According to G0W0@ωB97X-D3(BJ)//ωB97X-D3(BJ), gaseous OsCl3 (name: osmium trichloride) (remark: not checked against measurements) has a BE of occupied level 19 (levels counted from the highest, degeneracies grouped) of 15.4 eV, a BE of occupied level 20 (levels counted from the highest, degeneracies grouped) of 25.2 eV and a BE of occupied level 21 (levels counted from the highest, degeneracies grouped) of 25.8 eV.